DFT results

When LaPrCF (R3m) is calculated with DFT-LDA, the net magnetization is 0.48 Bohr magnetons per atom.
When Fe4HfSc (F-43m, cubic) is calculated with DFT (PBEsol), the net magnetization is 0.95 Bohr magnetons per atom.